* HfTiCSb (space group P-6m2, hexagonal): GGA-PBEsol bulk modulus 151 GPa
* HfPtSi (space group Imm2): GGA-PBEsol bulk modulus 198 GPa
* LaTaN2Te (space group P4mm): PET-OMat-S (machine-learned potential) bulk modulus 106 GPa
* chalcopyrite lithium gallium telluride: PET-OMAD-S (machine-learned potential) bulk modulus 28 GPa
* TiNbVN3 (space group Cm): GGA-PBEsol bulk modulus 318 GPa
* Cs2AcLaSe2S2 (space group P2/m, monoclinic): PET-MAD-S 1.6 (machine-learned potential) bulk modulus 34 GPa
* Sr2AlAsO6 (space group Fm-3m, cubic): r²SCAN bulk modulus 188 GPa
* Ti2NbFe2Pd (space group I4/mmm, tetragonal): MACE-MPA-0 (machine-learned potential) bulk modulus 159 GPa